We ran r2SCAN-D4/SMD//B3LYP-D4 on the oxidation by aqueous H2O2 of the Si–Si bond in silicon modeled as a SiH2(OH)–SiH3 cluster (with 3 extra water molecules treated explicitly, 1 mol L⁻¹ etchant, oxidation via a multistep mechanism) (remark: this method missed its lab check) and found that its Gibbs energy barrier at 25 °C (largest rise from the reactants or any minimum reached first) is 58.1 kJ/mol and its log10 of the Eyring rate per bond in s⁻¹ (25 °C, 1 mol/L of etchant) is 2.6.
We ran PBE0-D3(BJ)/SMD//B3LYP-D4 on OH⁻-mediated Si–O cleavage of SiF3-OGe(OH)3, a cluster model of oxidized SiGe, in aqueous solution (explicit solvation by 3 further H2O, 1 mol dm⁻³ etchant, by an associative mechanism) (remark: this method missed its lab check) and found that its Gibbs energy barrier at 25 °C (largest rise from the reactants or any minimum reached first) is 70.2 kJ/mol and its log10 of the Eyring rate per bond in s⁻¹ (25 °C, 1 mol/L of etchant) is 0.5.
When the aqueous oxidation of the Si-Si bond of SiH(OH)-SiH2 in the ring SiH(OH)(SiH2)4 (a cluster model of amorphous silicon) by HO2⁻ (3 further explicit waters, etchant at 1 mol/L, multistep oxidation) is calculated with PBE0-D3(BJ)/SMD//B3LYP-D4 (remark: this method missed its lab check), the Gibbs energy barrier at 25 °C (largest rise from the reactants or any minimum reached first) is 33.7 kJ/mol and the log10 of the Eyring rate per bond in s⁻¹ (25 °C, 1 mol/L of etchant) is 6.9.
When the aqueous cleavage of the Si-Br bond of SiH2(SiH3)-Br (a cluster model of silicon after a halogen's etch) by water (helped by HF) (3 further explicit waters, etchant at 1 mol/L, an alternative to the lowest path found, direct path with no adduct) is calculated with LC-ωPBE-D3(BJ)/SMD//B3LYP-D4 (remark: this method missed its lab check; rough, as a constrained structure stands in for a saddle), the Gibbs energy barrier at 25 °C (largest rise from the reactants or any minimum reached first) is 38.0 kJ/mol.
We ran r2SCAN-D4/SMD//B3LYP-D4 on the aqueous cleavage of the Ge-O bond of GeF3-OGe(OH)3 (a cluster model of GeO2) by H3PO4 (3 further explicit waters, etchant at 1 mol/L, associative path) (remark: this method missed its lab check) and found that its Gibbs energy barrier at 25 °C (largest rise from the reactants or any minimum reached first) is 46.1 kJ/mol and its log10 of the Eyring rate per bond in s⁻¹ (25 °C, 1 mol/L of etchant) is 4.7.
We ran PBE0-D3(BJ)/SMD//B3LYP-D4 on H3O⁺-assisted hydrolytic cleavage of the Ge–O linkage of Ge(OH)3-OSiH3 (a molecular model of SiGe oxide) in water (explicit solvation by 3 further H2O, 1 mol dm⁻³ etchant, by an associative mechanism) (remark: this method missed its lab check; probably too high, as the hydronium must stay beside the bond) and found that its Gibbs energy barrier at 25 °C (largest rise from the reactants or any minimum reached first) is 60.0 kJ/mol and its log10 of the Eyring rate per bond in s⁻¹ (25 °C, 1 mol/L of etchant) is 2.3.
When the aqueous cleavage of the Al-Sb bond of Al(OH)2(H2O)-SbH2 (a cluster model of AlSb) by acid hydrolysis with H3O⁺ (3 further explicit waters, etchant at 1 mol/L, hydrolysis) is calculated with PBE0-D3(BJ)/SMD//B3LYP-D4 (remark: this method missed its lab check; the metal has fewer neighbors than in many solids, so may react far more easily than its film; the metal may hold too few waters; ωB97M-V's barriers on metals are below measured ones), the Gibbs energy barrier at 25 °C (largest rise from the reactants or any minimum reached first) is 42.3 kJ/mol and the log10 of the Eyring rate per bond in s⁻¹ (25 °C, 1 mol/L of etchant) is 5.4.
When the aqueous cleavage of the Si-O bond of Si(OH)2-O in the ring Si(OH)2O(SiH2O)4 (a cluster model of SiO2) by F⁻ (explicit solvation by 3 further H2O, 1 mol dm⁻³ etchant, by an associative mechanism) is calculated with r2SCAN-D4/SMD//B3LYP-D4 (remark: this method missed its lab check), the Gibbs energy barrier at 25 °C (largest rise from the reactants or any minimum reached first) is 46.3 kJ/mol and the log10 of the Eyring rate per bond in s⁻¹ (25 °C, 1 mol/L of etchant) is 4.7.
When the aqueous cleavage of the Sn-O bond of Sn(OH)3-OZn(OH)(H2O)2 (a cluster model of an oxide of In, Ga, Zn or Sn, such as IGZO or ITO) by H3PO4 (3 additional explicit waters, etchant concentration 1 mol/L, via initial coordination of the entering group to the metal) is calculated with ωB97M-V/SMD//B3LYP-D4 (remark: this method missed its lab check; the metal has fewer neighbors than in many solids, so may react far more easily than its film; the metal may hold too few waters; ωB97M-V's barriers on metals are below measured ones; forms with a further bridge, which can be much lower, were left out), the Gibbs energy barrier at 25 °C (largest rise from the reactants or any minimum reached first, even off the path) is 65.3 kJ/mol and the log10 of the Eyring rate per bond in s⁻¹ (25 °C, 1 mol/L of etchant) is 1.4.
When aqueous H2O2 oxidation of the Si–H bond in the SiGe model cluster Si(GeH3)(SiH3)(OH)–H (with 3 extra water molecules treated explicitly, 1 mol L⁻¹ etchant, oxidation via a multistep mechanism) is calculated with ωB97M-V/C-PCM//B3LYP-D4 (remark: this method missed its lab check), the Gibbs energy barrier at 25 °C (largest rise from the reactants or any minimum reached first) is 130.4 kJ/mol and the log10 of the Eyring rate per bond in s⁻¹ (25 °C, 1 mol/L of etchant) is -10.0.
We ran ωB97M-V/C-PCM//B3LYP-D4 on the wet-etch step in which aqueous H3PO4 breaks the Si-N bond of SiH2(NH2)-NHSiH3 (a cluster representing high-hydrogen-content nitride or polysilazane) (3 additional explicit waters, etchant concentration 1 mol/L, associative mechanism, alternative to the lowest-energy path located) (remark: this method missed its lab check; ωB97M-V's Si-N barriers are far below those from measured etch rates) and found that its Gibbs energy barrier at 25 °C (largest rise from the reactants or any minimum reached first) is 45.1 kJ/mol.
We ran PBE0-D3(BJ)/SMD//B3LYP-D4 on the aqueous cleavage of the As-O bond of As(OH)2-OAs(OH)2 (a cluster model of the native oxide of a III-V compound of As) by OH⁻ (3 additional explicit water molecules, 1 M etchant, direct pathway without an adduct, not the lowest path found) (remark: this method missed its lab check) and found that its Gibbs energy barrier at 25 °C (largest rise from the reactants or any minimum reached first) is 62.3 kJ/mol.
When aqueous Y-O scission with HCl as the etching species (YCl2(H2O)-OY(OH)2(H2O) cluster for Y2O3) (3 additional explicit water molecules, 1 M pre-associated etchant, alternative to the lowest pathway found, incoming group binds to the metal first) is calculated with r2SCAN-D4/SMD//B3LYP-D4 (remark: this method missed its lab check; the metal has fewer neighbors than in many solids, so may react far more easily than its film; the metal may hold too few waters; ωB97M-V's barriers on metals are below measured ones; forms with a further bridge, which can be much lower, were left out), the Gibbs energy barrier at 25 °C (largest rise from the reactants or any minimum reached first) is 61.9 kJ/mol.
We ran ωB97M-V/SMD//B3LYP-D4 on the aqueous cleavage of the Si-N bond of Si(OH)3-N(SiH3)2 (a cluster model of silicon nitride) by HF2⁻ with NH4⁺ (3 further explicit waters, etchant at 1 mol/L, its parts already together, an alternative to the lowest path found, associative path) (remark: this method missed its lab check; ωB97M-V's Si-N barriers are far below those from measured etch rates) and found that its Gibbs energy barrier at 25 °C (largest rise from the reactants or any minimum reached first) is 70.0 kJ/mol.
When the aqueous cleavage of the Si-O bond of SiH2(OSiH3)-OSiH3 (a cluster model of hydrogen silsesquioxane) by water (helped by H3PO4) (3 additional explicit water molecules, 1 M etchant, direct pathway without an adduct, not the lowest path found) is calculated with ωB97M-V/C-PCM//B3LYP-D4 (remark: this method missed its lab check), the Gibbs energy barrier at 25 °C (largest rise from the reactants or any minimum reached first) is 95.7 kJ/mol.
We ran LC-ωPBE-D3(BJ)/SMD//B3LYP-D4 on the aqueous-phase reaction of OH⁻ with the hydrogen-terminated Si10 cage that cleaves the SiF-Si bond at a corner representing the (111) surface (explicit solvation by 3 further H2O, 1 mol dm⁻³ etchant, by an associative mechanism) (remark: this method missed its lab check) and found that its Gibbs energy barrier at 25 °C (largest rise from the reactants or any minimum reached first) is 54.7 kJ/mol and its log10 of the Eyring rate per bond in s⁻¹ (25 °C, 1 mol/L of etchant) is 3.2.
We ran r2SCAN-D4/SMD//B3LYP-D4 on the H3O⁺-promoted hydrolysis of the Si–N bond of the Si3N4 model cluster Si(OH)3-NH2 in water (3 additional explicit waters, etchant concentration 1 mol/L, associative mechanism, alternative to the lowest-energy path located) (remark: this method missed its lab check; ωB97M-V's Si-N barriers are far below those from measured etch rates) and found that its Gibbs energy barrier at 25 °C (largest rise from the reactants or any minimum reached first) is 24.0 kJ/mol.
We ran r2SCAN-D4/SMD//B3LYP-D4 on the GaCl2(H2O)-AsH2 + Br2 reaction in water (Ga–As bond oxidation, cluster model of GaAs) (with 3 extra water molecules treated explicitly, 1 mol L⁻¹ etchant, oxidation via a multistep mechanism) (remark: this method missed its lab check; the metal has fewer neighbors than in many solids, so may react far more easily than its film; the metal may hold too few waters; ωB97M-V's barriers on metals are below measured ones) and found that its Gibbs energy barrier at 25 °C (largest rise from the reactants or any minimum reached first) is 92.4 kJ/mol and its log10 of the Eyring rate per bond in s⁻¹ (25 °C, 1 mol/L of etchant) is -3.4.
We ran ωB97M-V/C-PCM//B3LYP-D4 on the aqueous cleavage of the Sb-O bond of Sb(OH)2-OSb(OH)2 (a cluster model of the native oxide of a III-V compound of Sb) by H3PO4 (3 additional explicit waters, etchant concentration 1 mol/L, associative mechanism, alternative to the lowest-energy path located) (remark: this method missed its lab check; rough, as a constrained structure stands in for a saddle) and found that its Gibbs energy barrier at 25 °C (largest rise from the reactants or any minimum reached first) is 53.6 kJ/mol.
When the aqueous cleavage of the Si-O bond of Si(CH2SiH3)(OH)2-OSiH3 (a cluster model of a low-k film or a silane's monolayer) by H3PO4 (3 further explicit waters, etchant at 1 mol/L, associative path) is calculated with PBE0-D3(BJ)/SMD//B3LYP-D4 (remark: this method missed its lab check), the Gibbs energy barrier at 25 °C (largest rise from the reactants or any minimum reached first) is 78.4 kJ/mol and the log10 of the Eyring rate per bond in s⁻¹ (25 °C, 1 mol/L of etchant) is -1.0.
We ran PBE0-D3(BJ)/SMD//B3LYP-D4 on the wet-etch step in which aqueous HF2⁻ breaks the Si-O bond of the SiO2 cluster model Si(OSiH3)2Cl-OSiH3 (explicit solvation by 3 further H2O, 1 mol dm⁻³ etchant, by an associative mechanism) (remark: this method missed its lab check) and found that its Gibbs energy barrier at 25 °C (largest rise from the reactants or any minimum reached first) is 57.2 kJ/mol and its log10 of the Eyring rate per bond in s⁻¹ (25 °C, 1 mol/L of etchant) is 2.8.
We ran PBE0-D3(BJ)/SMD//B3LYP-D4 on the Si(GeH3)(OH)2-GeH3 + CH3C(O)OOH reaction in water (Si-Ge bond oxidation, cluster model of SiGe) (with 3 extra water molecules treated explicitly, 1 mol L⁻¹ etchant, oxidation via a multistep mechanism) (remark: this method missed its lab check; ωB97M-V's barriers for Ge and SiGe are far above those from measured etch rates) and found that its Gibbs energy barrier at 25 °C (largest rise from the reactants or any minimum reached first) is 67.8 kJ/mol and its log10 of the Eyring rate per bond in s⁻¹ (25 °C, 1 mol/L of etchant) is 0.9.
When aqueous Si-O scission with HF as the etching species (Si(OH)3-OSiH3 cluster for SiO2) (1 further explicit water, etchant at 1 mol/L, associative path) is calculated with DLPNO-CCSD(T)/CBS//B3LYP-D4 plus ωB97M-V/SMD solvation (remark: this method missed its lab check), the Gibbs energy barrier at 25 °C (largest rise from the reactants or any minimum reached first) is 82.2 kJ/mol and the log10 of the Eyring rate per bond in s⁻¹ (25 °C, 1 mol/L of etchant) is -1.6.
We ran LC-ωPBE-D3(BJ)/SMD//B3LYP-D4 on the aqueous cleavage of the B-O bond of [B(OH)F2-OSiH3]⁻ (a cluster model of borosilicate glass) by HF with H3O⁺ (3 further explicit waters, etchant at 1 mol/L, its parts already together, dissociative path) (remark: this method missed its lab check) and found that its Gibbs energy barrier at 25 °C (largest rise from the reactants or any minimum reached first) is 51.2 kJ/mol and its log10 of the Eyring rate per bond in s⁻¹ (25 °C, 1 mol/L of preassociated etchant) is 3.8.